Computed values

At the r²SCAN level, an O atom (bonded to 1 Ga and 2 Zn at 1.83 to 1.94 Å) in InGaZnO4 (amorphous, low density, 5.53 g/cm³) (defect-free, quenched sample 6) (remark: such values missed their lab check; a learned potential made the glass) shows a ¹⁷O quadrupole coupling constant (C_Q) of 4.52 MHz and an EFG asymmetry parameter η of 0.42.